DFT results

LiGePSe (R3m)
functional: PET-OMat-S (machine-learned potential)
bulk modulus: 38 GPa

Ti3PtB4 (Pmmm)
functional: optPBE-vdW
density of states within about 0.2 eV of the Fermi level: 0.347 states/eV per atom

PbTiF6 (Fm-3m), using the CaTiF6 cell parameters
functional: vdW-DF-cx
calculated band gap: 3.19 eV

ε-InSe (P-6m2), -1.2% (0001) biaxial strain
functional: rev-vdW-DF2
energy relative to the unstrained cell: 2.052 meV/atom
mean in-plane stress, positive in tension: -0.916 GPa

BaSrAuZn (R3m)
functional: r2SCAN
density of states within about 0.2 eV of the Fermi level: 0.854 states/eV per atom
mean Fermi velocity: 3.794 10⁵ m/s
Drude plasma energy (mean over directions): 3.582 eV
Drude plasma energy (in the basal plane): 3.726 eV
Drude plasma energy (along c): 3.275 eV
resistivity times mean free path, ρλ (mean over directions): 18.27 10⁻¹⁶ Ω m²

B7N4P3 (I-4m2)
functional: SCAN+rVV10
hole mass (harmonic mean over directions): 0.351 m_e

Hf2ZrTiO8 (Cmm2)
functional: r2SCAN
longest distance from Hf to its first shell of neighbours: 2.102 Å

Co5Pd (P-3m1), under an applied pressure of 15 GPa
functional: MEAM (force field)
remark: without LO-TO splitting
top optical phonon: 351 cm-1

Pb2Be4S3Se3 (P3m1)
functional: PET-MAD-S 1.6 (machine-learned potential)
volume: 21.2 Å³/atom

Ca2P2O7 (C2/m)
functional: AM05
energy of formation: -2.79 eV/atom
expt.: Ca2P2O7 (SOL-A): formation enthalpy = -797.5 kcal/mol (298 K)

YWO4 (C2/c)
functional: HSE03
remark: doubtful: a missing or small moment may come from starting with too little spin, or none
calculated band gap: 0.00 eV

Ga6N2P2SbAs (P1)
functional: PET-MAD-S 1.6 (machine-learned potential)
elastic Debye temperature: 393.7 K

YAgGa (P63/mmc)
functional: LDA
energy of formation: -0.57 eV/atom

Mg2Ni3Si Laves phase
functional: revTPSS
remark: doubtful: it includes the strain energy of another functional's geometry
energy of formation: -0.46 eV/atom

InAlS2 (I4/mcm)
functional: LDA
density of states within about 0.2 eV of the Fermi level: 0.071 states/eV per atom

Cu2GaBSe4 (I-4)
functional: r²SCAN+SOC
energy of formation: -0.37 eV/atom